Simulation summary

When a surface O atom (bonded to Al, and to W of the adsorbate; 0.7 Å above the adsorbate-free surface's top heavy atom) beside the adsorbed product of the step O-H* + WCl5 → O-WCl4* + HCl on hydroxylated α-Al<sub>2</sub>O<sub>3</sub>(0001) surface with 15.3 bridging OH groups per nm² (surface coverage 0.73 nm⁻²) is calculated with r2SCAN on r2SCAN+rVV10 geometries (remark: the product may have lower forms), the atoms-in-molecules (AIM) charge on O in the ground state is -1.01 e and the Bader charge on O in the core-hole state, including the charge of the hole is -0.66 e.
We ran HISS on the point defect Ir<sub>Al</sub> in AlN (aluminium nitride) (spin magnetic moments of 2 and 1 μB in charge states -2 and -3, respectively, metastable in charge state -3) (remark: such values missed their lab check) and found that its structural relaxation energy of the q = -2 state from the atomic positions of the q = -3 state is 0.91 eV, its dimensionless Huang–Rhys coupling constant S for the defect relaxing in charge state -2 from its charge -3 geometry is 35, its effective vibrational quantum ħΩ at charge -2 along the generalized coordinate Q between charge states -2 and -3 is 21 meV, its structural relaxation energy of the q = -3 state from the atomic positions of the q = -2 state is 0.82 eV, its dimensionless Huang–Rhys coupling constant S for the defect relaxing in charge state -3 from its charge -2 geometry is 29 and its effective vibrational quantum ħΩ at charge -3 along the generalized coordinate Q between charge states -2 and -3 is 22 meV.
When In2O3 (Ia-3) with Se on 3.12% of the In sites (9.5×10²⁰ cm⁻³) (periodic array of neutral dopants, site beside 6 O, at the undoped r2SCAN lattice, site symmetry 1, no spin-orbit coupling) is calculated with LAK on r2SCAN geometries (remark: the same calculation in HSE06 missed its lab check; another form is close in energy, and other methods may prefer it), the theoretical ΔE<sub>g</sub> (undoped host, same electron density, jellium background) is -0.006 eV, the optical band gap widening (undoped host, same electron concentration, jellium background) is 1.180 eV, the optical mass of the pristine host at the same free-electron density with compensating jellium is 0.392 mₑ and the bare plasma frequency ω<sub>p</sub> of the dopant-free host with equally many electrons in jellium is 1.83 eV.
When transfer of CH<sub>2</sub>CCH<sub>2</sub> from adsorbed Pt(CH<sub>2</sub>CCH<sub>2</sub>) to the Pt(111) surface, leaving a Pt adatom is calculated with rev-vdW-DF2 (remark: this method missed its lab check; the saddle has no imaginary mode on a rigid slab), the activation barrier relative to the adsorbed reactant is 0.65 eV.